With RPBE//rev-vdW-DF2, we obtain for MoH2Cp2 adsorbed on Mo(110) precovered with 10.3 CO per nm² (1.75 nm² cell) (remark: the same calculation in rev-vdW-DF2 missed its lab check on clean surfaces; an adsorbate's ring lies on the surface, and has nearly left its metal; an adsorbed state may be short-lived) a chemisorption or physisorption energy (negative if bound) of 2.36 eV.
With PBEsol at r2SCAN's lattice, we obtain for Ca incorporated on the Ga sublattice paired with Si incorporated on the Ga sublattice (Ca_Ga–Si_Ga) in β-Ga2O3 (charge 0, at a 6-fold site of Ga and a 4-fold site of Ga, C1 symmetry) a mean Si–O distance (defect Si to 4 O neighbours) of 1.653 angstrom.